Calculated properties

C_O defect near the interface between amorphous Al2O3 and the amorphous In3GaZn2O8 beneath it, at a depth of 5.3 Å in amorphous In3GaZn2O8 from interface 1 by HISS (remark: one site in one model; one charge is only metastable; the glass itself may hold the carrier; includes a wider rearrangement of the stack; an unsure charge correction; the same calculation in HSE06 missed its lab check) => (+6/+4) charge transition level above the a-In3GaZn2O8 VBM 3.21 eV
N on O's site near the interface of amorphous HfO2 on amorphous In3GaZn2O8, 0.5 Å into the amorphous In3GaZn2O8 from interface 1, at a site bonded to 1 Ga + 1 Hf + 1 Zn by TASK (remark: one site in one model; the glass itself may hold the carrier; includes a wider rearrangement of the stack; the same calculation in HSE06 missed its lab check) => (0/-1) charge transition level above the a-In3GaZn2O8 VBM 0.91 eV